Simulation summary

We ran r2SCAN+rVV10 on PbBeHf (space group Cmcm, No. 63) and found that its D_calc is 11.80 g/cm³, its E_compound − E_competing phases is 92 meV/atom, its cohesive energy per atom is 4.66 eV per atom and its N(EF) is 0.35 per eV per atom. When inverse spinel magnesium orthostannate (space group Imma, No. 74) is calculated with DFT (r2SCAN), the D_calc is 4.76 g/cm³, the E_compound − E_competing phases is 10 meV/atom and the cohesive energy per atom is 5.08 eV per atom. As measured, Mg2SnO4 (Fd-3m) has a density of 4.74 g/cm³.